DFT results

Task: estimate the PBEsol ΔSCF on r2SCAN+rVV10 geometries result for a C atom (in C12H14Hf; bonded to H, 2 C and Hf; one of 8 alike) of the adsorbed product of the step O-H* + O-Hf(MeCp)2(OMe)* → (O)2Hf(MeCp)2* + MeOH (earlier: Hf(MeCp)2Me(OMe) binds at O-H and loses Me as CH4) on a-SiO₂ (4.1 OH/nm²) (adsorption density 0.69 nm⁻²) (remark: its lab check passed, but had no case like this; one small patch, and a learned potential made the glass; the surface is metastable, as it has a lower form; the product may have lower forms).
Answer: C 1s BE (vs. E_vac of the adsorbate-free surface, one-point calibration to experiment) 290.21 eV